Calculated properties

- non-crystalline InGaZnO4 formed by cooling at 270 kelvin per picosecond, In atom (neighbours O at 2.10, 2.17, 2.20, 2.23, 2.24 and 2.32 Å; nearest metal Zn at 2.96 Å; 2.81 Å from the defect) at interstitial H (charge +1; as a hydroxyl; nearest metals Zn at 2.4 Å, Zn at 2.5 Å, Ga at 2.6 Å, In at 2.8 Å and Zn at 2.8 Å): r2SCAN (remark: such values missed their lab check, which had only other elements; a learned potential made the glass; includes a lasting rearrangement of the glass; the sign means little, as η is near 1) QCC C_Q for In-115 -227 MHz, asymmetry parameter of the nuclear quadrupole interaction 0.91